Computed values

Crystal, Symmetry, System, Theory, Remark, CBM effective mass [m_e]
BaGe2Te3, P-3m1, on the lattice of BaSn2Te3, PBEsol, -, 0.20
orthorhombic titanium dichloride, No. 42, "biaxial ε_∥ = +0.5%, (010) plane", r2SCAN+D3(BJ), doubtful, 1.20
monoclinic C₂H₁₂Ga₂N₂, No. 14, 2 GPa, LDA, -, 1.53
MgCd2Te3, Cc, -, HSE06, -, 0.14